Calculated properties

amorphous SiO2 film surface with an areal OH density of 4.1/nm², tricarbonyl(trimethylenemethane)ruthenium adsorbed, surface cell area 1.45 nm² by optB88-vdW//r²SCAN+rVV10 (remark: not checked against measurements; one patch of a glass that a learned potential made; the reference surface relaxed to a lower form; the slab has a lower form) -> molecular adsorption energy (negative if bound) -1.06 eV